At the r2SCAN meta-GGA level, tin substituting for indium (site 1 of 6) in AsIn₃N₂ (P3m1, No. 156) (1 of 18 replaced) shows a calculated energy of the lowest unoccupied state relative to the highest occupied state of 0.000 eV.

According to HSE06 hybrid DFT, a neutral missing antimony atom (site 1 of 5) in Bi₅Sb₇ (Cm, No. 8) (periodic cell with 36 atoms) has a calculated energy of the lowest unoccupied state relative to the highest occupied state of 0.000 eV.

According to DFT (PBEsol), fluorine substituting for nitrogen in MgMoN₂ (P6₃/mmc, No. 194) (1 of 16 replaced) has a calculated energy of the lowest unoccupied state relative to the highest occupied state of 0.000 eV.

According to DFT (PBEsol), neutral antisite arsenic on the gallium sublattice (site 1 of 3) in AsGaInSb (Pmm2, No. 25) (periodic cell with 24 atoms) has a calculated energy of the lowest unoccupied state relative to the highest occupied state of 0.000 eV.

According to DD-r2SCANH, Ge substituting for B (site 2 of 2) in SrB4O7 (Pmn21) (1 in 16) has a calculated energy of the lowest unoccupied state relative to the highest occupied state of 4.335 eV, a net magnetic moment of the simulation cell (spin only) of 1 μB and a max. atomic spin moment ms of 0.175 μB.

According to optB88-vdW, germanium substituting for arsenic (site 2 of 2) in As₂In₆PSb₃ (P3m1, No. 156) (1 of 6 replaced) has a calculated energy of the lowest unoccupied state relative to the highest occupied state of 0.000 eV.

According to N12-SX, CaNi₄O₈ (R-3m, No. 166) has a calculated energy of the lowest unoccupied state relative to the highest occupied state of 1.289 eV and a max. atomic spin moment ms of 1.664 μB.

According to GW (G0W0@r2SCAN), CrF₆Hg (R-3, No. 148) has a calculated energy of the lowest unoccupied state relative to the highest occupied state of 2.800 eV.

At the vdW-DF3-opt1 level, gallium substituting for mercury (site 1 of 2) in ordered Mg₀.₂₅Hg₀.₇₅Se (I-42m, No. 121) (1 of 12 replaced) shows a calculated energy of the lowest unoccupied state relative to the highest occupied state of 0.000 eV.

At the WC level, In6P3As2Sb (P1) shows a calculated energy of the lowest unoccupied state relative to the highest occupied state of 0.000 eV.

At the HSE06 hybrid DFT level, Ge5S2SeTe2 (P1) shows a calculated energy of the lowest unoccupied state relative to the highest occupied state of 0.060 eV.

At the r2SCAN meta-GGA level, sulfur substituting for phosphorus (site 1 of 5) in Al₂Ga₆P₅Sb₃ (R3m, No. 160) (20% S-doped) shows a calculated energy of the lowest unoccupied state relative to the highest occupied state of 0.000 eV.

According to DFT (PBEsol), a neutral missing zirconium atom (site 2 of 2) in GeO₈TiZr₂ (Cmm2, No. 35) (periodic cell with 24 atoms) has a calculated energy of the lowest unoccupied state relative to the highest occupied state of 0.285 eV.

At the DFT (PBEsol) level, In substituting for Cd (next to 1 S and 3 Te) in CdZn3S3Te (P3m1) (1 in 6) shows a calculated energy of the lowest unoccupied state relative to the highest occupied state of 0.000 eV.

According to DFT (PBEsol), a neutral Se vacancy in Cu2CdSnS3Se (Cm) (32-atom cell) has a calculated energy of the lowest unoccupied state relative to the highest occupied state of 0.130 eV.

According to DFT (PBEsol), Fe substituting for Si (site 1 of 2) in two-layer pseudowollastonite (CaSiO3) (C2/c) (1 in 6) has a calculated energy of the lowest unoccupied state relative to the highest occupied state of 0.796 eV.

At the DSH level, palladium substituting for bismuth (site 2 of 2) in Bi₂O₄Sr (C2/m, No. 12) (1 of 8 replaced) shows a calculated energy of the lowest unoccupied state relative to the highest occupied state of 3.061 eV, a net magnetic moment of the simulation cell (spin only) of 1 μB and a max. atomic spin moment ms of 0.556 μB.

According to HSE06 hybrid DFT, a neutral native chlorine interstitial in Cl₆LiRbTe (P312, No. 149) (periodic cell with 27 atoms) has a calculated energy of the lowest unoccupied state relative to the highest occupied state of 2.038 eV, a net magnetic moment of the simulation cell (spin only) of 1 μB and a max. atomic spin moment ms of 0.646 μB.

According to r2SCAN+D4, a neutral missing gallium atom (site 3 of 3) in As₂Ga₃In₃Sb₄ (P3m1, No. 156) (periodic cell with 36 atoms) has a calculated energy of the lowest unoccupied state relative to the highest occupied state of 0.000 eV.

At the HSE06+D3(BJ) level, tin substituting for gallium (site 4 of 5) in ordered In₀.₃₇₅Ga₀.₆₂₅Se (P3m1, No. 156) (1 of 15 replaced) shows a calculated energy of the lowest unoccupied state relative to the highest occupied state of 0.000 eV and a max. atomic spin moment ms of 0.173 μB.

According to HSE06 hybrid DFT, a neutral As-on-Ga antisite (site 2 of 2) in In6Ga2As7Sb (Cm) (48-atom cell) has a calculated energy of the lowest unoccupied state relative to the highest occupied state of 0.000 eV.

According to HSE06 hybrid DFT, C substituting for N (site 2 of 6) in HfTi7Al2N6 (P3m1) (4.17% C) has a calculated energy of the lowest unoccupied state relative to the highest occupied state of 0.000 eV and a max. atomic spin moment ms of 0.057 μB.

At the r2SCAN meta-GGA level, bismuth substituting for tellurium (site 3 of 4) in a sheet of ordered HfSe₁.₂Te₀.₈ (1 of 8 replaced) shows a calculated energy of the lowest unoccupied state relative to the highest occupied state of 0.000 eV.

At the HSE06 hybrid DFT level, a neutral F interstitial in LaCoN3 (C2/m) (30-atom cell) shows a calculated energy of the lowest unoccupied state relative to the highest occupied state of 0.000 eV, a net magnetic moment of the simulation cell (spin only) of 1 μB and a max. atomic spin moment ms of 0.659 μB.